First-principles data

With v2-sregTM, we obtain for PtTe₂ (platinum ditelluride) (Pnma, #62) an electronic density of states near the Fermi level (within about 0.4 eV) of 0.397 states/eV per atom.

With GGA-PBEsol, we obtain for BaSmGe₂ (Cmcm, #63) a density of 6.362 g/cm3, an average nearest-neighbor distance ⟨d_NN⟩ of 2.921 Å, a lattice constant a of 4.582 Å, a b-axis length of 14.67 Å, a lattice constant c of 6.726 Å and an average distance from the Sm site to its 8 nearest neighbors of 3.179 Å.

With rMS-RPBEl, we obtain for Mg₂CdI₆ (C2/m, #12) (remark: doubtful) a hole conductivity effective mass (directional harmonic mean) of 0.799 m0.

With WC, we obtain for SrAu₃Ga (I4mm, #107) an electronic density of states near the Fermi level (within about 0.2 eV) of 0.384 states/eV per atom.

Calculations on FeSnPb (Ima2) with r²SCAN yield an electronic density of states near the Fermi level (within about 0.2 eV) of 0.525 states/eV per atom, a spin polarisation of the electronic states near the Fermi level of -18.27 % and a maximum spin magnetic moment on a single atom of 2.521 μB.

Calculations on InNbH5 (Imma) with HSE yield a calculated E_g of 0.00 eV.

With HSE, we obtain for Cs₃Ag₂I (P4/mmm, #123) (-3% [100] uniaxial strain) a calculated E_g of 0.40 eV.

With PET-OMat-S (machine-learned potential), we obtain for Mg₂HgSe₂Te (Cm, #8) a formation energy per atom of -0.79 eV per atom.